DFT results

SnSSe (space group C2/m), freestanding sheet, 1 layer
functional: PBEsol+D3
remark: doubtful
conduction-band effective mass: 0.32 m0

Li4Br3Cl (space group Pm-3m)
functional: DFT (LDA)
remark: doubtful
conduction-band effective mass: 0.39 m0

Ge5SiP6 (space group Cm)
functional: PBE+D3(BJ)
remark: doubtful: the gap is so narrow that the bands may be inverted
conduction-band effective mass: 0.28 m0

WMoTe4 (space group Pmma), sheet, 1 layer
functional: rev-vdW-DF2
conduction-band effective mass: 0.46 m0

CsKAgGaF6 (space group F-43m)
functional: DFT (PBE)
conduction-band effective mass: 0.46 m0

Sc2GaBAl4N8 (space group I-4m2)
functional: DFT (PBEsol)
conduction-band effective mass: 0.58 m0

2H-WSSe (space group P63mc)
functional: DFT (PBE)
conduction-band effective mass: 0.52 m0

Zn4Se2STe (space group Pmm2)
functional: DFT (r2SCAN)
conduction-band effective mass: 0.14 m0

InAlO3 (space group R3c)
functional: DFT (LDA)
conduction-band effective mass: 0.29 m0

SnSi2S2O4 (space group P1)
functional: PBE+D3
remark: doubtful
conduction-band effective mass: 0.56 m0

Rb2SBr3I3 (space group R3m)
functional: DFT (r2SCAN)
remark: doubtful
conduction-band effective mass: 0.28 m0

SnSiO4 (space group Fmmm)
functional: DFT (PBEsol)
conduction-band effective mass: 0.52 m0